Computed values

crystal, space group, system, functional, remark, result
CoTi, Pm-3m, "one C atom captured by the Co monovacancy, C next to 2 Co and 4 Ti, including the vacancy's formation, C taken from CH4 with release of H2, removed Co referred to the pure element", r2SCAN+rVV10 on rescaled r2SCAN geometries, "not checked against measurements; run without spin, though r2SCAN and PBEsol would make the crystal ferromagnetic; a site further from the vacancy may bind it more", dissolution energy neglecting zero-point vibrations 0.99 eV; dissolution energy with r2SCAN zero-point correction 0.44 eV
an extra Ta atom in amorphous Si3N4, -, "charge +1, Fermi level at mid-gap, mean over cells' lowest sites", r2SCAN+rVV10 on r2SCAN geometries, not checked against measurements; a learned potential made the glass; the guest binds to a flaw of the glass in some cells, E_sol (ref. bulk Ta) 1.24 eV; E_sol vs. isolated Ta atom -7.07 eV
RhSi, Pnma, In atom occupying a Rh lattice site, optB86b-vdW on r2SCAN geometries, not checked against measurements, "In impurity formation energy, referenced to bulk In and bulk Rh 2.90 eV"
Ni3Si, Pm-3m, "Ag on Si's site, rich limits set by the pure elements or spontaneous vacancies, ignoring other compounds", optB86b-vdW on r2SCAN geometries, not checked against measurements, "Ag impurity formation energy in the Ni-rich limit, referenced to bulk Ag 1.44 eV; Ag impurity formation energy in the Si-rich limit, referenced to bulk Ag 3.24 eV"
V2AlC, P63/mmc, Nb on Al's site, PBEsol on r2SCAN geometries, not checked against measurements, "Nb impurity formation energy, referenced to bulk Nb and bulk Al 1.02 eV"
TiC, Fm-3m, Os interstitial, r²SCAN, not checked against measurements, "dissolution energy of Os, referenced to bulk Os 8.94 eV"
Re, P6_3/mmc, "N bound to a monovacancy, N next to 5 Re, including the vacancy's formation, N taken from N2 gas", PBEsol on rescaled r2SCAN geometries, not checked against measurements, dissolution energy neglecting zero-point vibrations 2.45 eV; dissolution energy with r2SCAN zero-point correction 2.49 eV
Nb4N3, I4/mmm, "Ir atom occupying a Nb lattice site, the lowest of the inequivalent sites, rich limits set by the pure elements or spontaneous vacancies, ignoring other compounds", RPBE on r2SCAN geometries, not checked against measurements, "Ir impurity formation energy in the Nb-rich limit, referenced to bulk Ir 3.00 eV; Ir impurity formation energy in the N-rich limit, referenced to bulk Ir 1.63 eV"
VN, P-6m2, "Mg on V's site, rich limits set by the pure elements or spontaneous vacancies, ignoring other compounds", PBEsol on r2SCAN geometries, not checked against measurements; a structure wasn't relaxed in its final electronic state, "Mg impurity formation energy in the V-rich limit, referenced to bulk Mg 3.38 eV; Mg impurity formation energy in the N-rich limit, referenced to bulk Mg 0.62 eV"
HfB2, P6/mmm, Rh on Hf's site, RPBE on r2SCAN geometries, not checked against measurements; may not be converged with the cell's size, "Rh impurity formation energy, referenced to bulk Rh and bulk Hf 4.47 eV"
NiSi2, Fm-3m, "Cd atom occupying a Ni lattice site, rich limits set by the pure elements or spontaneous vacancies, ignoring other compounds", PBEsol on r2SCAN geometries, not checked against measurements, "Cd impurity formation energy in the Ni-rich limit, referenced to bulk Cd 4.91 eV; Cd impurity formation energy in the Si-rich limit, referenced to bulk Cd 3.55 eV"
Mo3Si, Pm-3n, "Mn atom occupying a Mo lattice site, rich limits set by the pure elements or spontaneous vacancies, ignoring other compounds", r²SCAN, not checked against measurements, "Mn impurity formation energy in the Mo-rich limit, referenced to bulk Mn 0.59 eV; Mn impurity formation energy in the Si-rich limit, referenced to bulk Mn 0.15 eV"
MoC, P-6m2, La atom occupying a Mo lattice site, optB86b-vdW on r2SCAN geometries, not checked against measurements, "La impurity formation energy, referenced to bulk La and bulk Mo 5.86 eV"
interstitially incorporated Co in amorphous Y2O3, -, "charge -1, Fermi level at mid-gap, mean over cells' lowest sites", DD-PBE0 on r2SCAN geometries, not checked against measurements; a learned potential made the glass; charge or spin leaves the guest in some cells; the glass settled further in some cells, E_sol vs. isolated Co atom -0.14 eV
Ti5Si3, P63/mcm, "Sb on Si's site, rich limits set by the pure elements or spontaneous vacancies, ignoring other compounds", RPBE on r2SCAN geometries, not checked against measurements, "Sb impurity formation energy in the Ti-rich limit, referenced to bulk Sb -0.96 eV; Sb impurity formation energy in the Si-rich limit, referenced to bulk Sb 1.04 eV"
an extra La atom in amorphous Ru50Zr50, -, "relaxed from the largest voids, mean over sites", PBEsol on r2SCAN geometries, not checked against measurements; a learned potential made the glass, "E_sol (ref. bulk La) 1.08 eV; solution energy at the saddle point of the lowest-barrier hop, relative to bulk La 2.49 eV"
interstitially incorporated K in amorphous Ta4N5, -, "relaxed from the largest voids, mean over sites", r²SCAN, "not checked against measurements; a learned potential made the glass; an estimate, as the glass settled further at some sites", E_sol (ref. bulk K) 0.85 eV
"molybdenum interstitial in hydrogenated SiCN glass, 21 at.% hydrogen", -, "charge +1, Fermi level at mid-gap, mean over cells' lowest sites", DD-PBE0 on r2SCAN geometries, not checked against measurements; the glass is a bond-switching model; the guest binds to a flaw of the glass in some cells; the glass settled further in some cells, E_sol vs. isolated Mo atom -3.93 eV
NiSi, Pnma, "interstitial O, most stable site, O taken from H2O with release of H2", PBEsol on rescaled r2SCAN geometries, not checked against measurements, dissolution energy neglecting zero-point vibrations 2.70 eV; dissolution energy with r2SCAN zero-point correction 2.48 eV
Al3Sc, Pm-3m, "Y atom occupying an Al lattice site, rich limits set by the pure elements or spontaneous vacancies, ignoring other compounds", optB86b-vdW on r2SCAN geometries, not checked against measurements, "Y impurity formation energy in the Al-rich limit, referenced to bulk Y 1.67 eV; Y impurity formation energy in the Sc-rich limit, referenced to bulk Y 1.03 eV"
interstitially incorporated Ge in amorphous Ta3N5, -, "charge +2, Fermi level at mid-gap, mean over cells' lowest sites", r²SCAN, not checked against measurements; a learned potential made the glass; charge or spin leaves the guest in some cells, E_sol (ref. bulk Ge) -0.66 eV; E_sol vs. isolated Ge atom -4.53 eV
Nb, Im-3m, substitutional Os dopant, optB86b-vdW on r2SCAN geometries, not checked against measurements, "dissolution energy of Os, referenced to bulk Os -1.13 eV"
W2C, P-31m, "O trapped at a vacancy of W, O next to 3 W and 1 C, including the vacancy's formation, O taken from O2 gas, removed W referred to the pure element", r2SCAN+rVV10 on rescaled r2SCAN geometries, not checked against measurements, dissolution energy neglecting zero-point vibrations -0.43 eV; dissolution energy with r2SCAN zero-point correction -0.38 eV
WSi2, I4/mmm, Be atom occupying a W lattice site, r²SCAN, not checked against measurements; may not be converged with the cell's size, "Be impurity formation energy, referenced to bulk Be and bulk W 3.80 eV"